Simulation summary

Q: What does DFT (r2SCAN) give for InNiLa<sub>3</sub> (C2/m, no. 12)?
A: The La 5d orbital occupancy per atom is 2.3, the E<sub>F</sub>-referenced center of mass of the occupied La 5d partial DOS is -1.44 eV, the La 4f orbital occupancy per atom is 0.1, the E<sub>F</sub>-referenced center of mass of the occupied La 4f partial DOS is -1.20 eV, the Ni 3d orbital occupancy per atom is 8.8 and the E<sub>F</sub>-referenced center of mass of the occupied Ni 3d partial DOS is -2.02 eV.

Task: estimate the DFT (r2SCAN) result for In<sub>2</sub>AuCa (Cmcm, no. 63).
Answer: real relative permittivity (n² − k²) at 633 nm -2.0 and imaginary part of the relative permittivity at 633 nm 22